compound & symmetry & system & functional & remark & result \\
\hline
a 5-atom Al cluster on α-cristobalite SiO2(101) with 2.4 OSiMe3 and 2.4 OH per nm² & - & - & r²SCAN+rVV10 & this method missed its lab check; reactions weren't searched for, so a lower one may exist & energy of the surface-bond-breaking configuration relative to the lowest-energy intact configuration -1.34 eV \\
CF3C(O)2CHC(CF3)O* + O* -> CF3C(O)2CC(CF3)O* + OH* on Ir (100) & - & - & harmonic transition-state theory on RPBE//rev-vdW-DF2 & - & log10 of the site-normalized forward rate constant in s⁻¹ at unit coverages, 200 °C 5.3; log10 of the site-normalized forward rate constant in s⁻¹ at unit coverages, 300 °C 6.7; log10 of the site-normalized forward rate constant in s⁻¹ at unit coverages, 400 °C 7.6; log₁₀(k_−1/s⁻¹), reverse step, per site with θ = 1 for each reacting adsorbate, T = 300 °C 4.4 \\
bilayer of GaSe-type GaInS2 (S-Ga-In-S from the bottom) on PtSe2 in AbC AccA stacking & - & atomic planes listed from the bottom, A/B/C for anions, layers strained to share one in-plane unit cell & rev-vdW-DF2 & not checked against measurements & electrostatic potential jump from the vacuum below to the vacuum above -210.6 mV; ω_shear (rigid layers) 16.2 cm⁻¹; LB mode frequency (rigid-layer approximation) 25.5 cm⁻¹ \\
thermal ALD of MoSi2 on Si-terminated hexagonal MoSi2(10-11) from MoCl4, then SiH3Cl & - & doses: 10 Pa for 2 s then 100 Pa for 10 s, with 5 s purges & a mean-field microkinetic model on rev-vdW-DF2 (worse than guessing on published processes) & this model missed its lab check; some by-products' volatility is assumed; saturation is unsure, as dense layers rebuild the surface; self-limited growth; the amount may depend on the film's assumed reach & net number of Mo atoms deposited per unit area per cycle at 300 °C 11 atoms/nm²; net number of Si atoms deposited per unit area per cycle at 300 °C 23 atoms/nm²; net number of Mo atoms deposited per unit area per cycle at 400 °C 16 atoms/nm²; net number of Si atoms deposited per unit area per cycle at 400 °C 32 atoms/nm² \\
HfZrO4 & P-1, triclinic & Rh_Zr defect, alloy with an ordered atomic arrangement & DFT-r2SCAN & this charge state isn't settled & dNN(Rh–O) at q = +4 1.88 Å; Rh off-site displacement, q = +4 0.45 Å \\
amorphous Ga-Zn oxide (Ga:Zn = 1:2) & - & O atom (bonded to 1 Ga and 3 Zn; 3.07 Å from the defect) at an O vacancy holding one H (charge -1; as H on metal; the missing O was bonded to 3 Ga; nearest metals Ga at 1.5 Å, Ga at 1.9 Å, Ga at 2.0 Å, Zn at 2.5 Å and Zn at 3.4 Å) & DFT-r2SCAN & such values missed their lab check; a learned potential made the glass; it may ionize in a larger cell; metals trap two of the electrons, and in HSE06 such forms are almost never as stable as charge +1 & oxygen-17 quadrupolar coupling C_Q -3.82 MHz; η (EFG) 0.20 \\
one additional S atom incorporated in an amorphous W2N matrix & - & in one cell, at the most stable site, with nearby atoms W 2.37, W 2.40, W 2.44, W 2.54, W 2.55, N 2.61, N 2.63, W 2.71 Å away, without zero-point energy & DFT-r2SCAN & not checked against measurements; a most stable site has a host atom moved to another place, and a lower one may have been missed; a learned potential made the glass & solution energy per atom at the most stable site relative to triplet S2 gas -1.56 eV \\
GaP & F-43m, cubic & O replacing P at the coherent twin interface with (111) twin plane, rotational twin, defect charge q = +1 & HSE06 on r²SCAN geometries (VASP) & not checked against measurements; uncertain by about 0.005 eV from the potential step across the fault & dopant segregation energy at the site closest to the fault plane, taken from the side of the polar fault with the lower dopant energy, negative values meaning segregation is favored -0.041 eV \\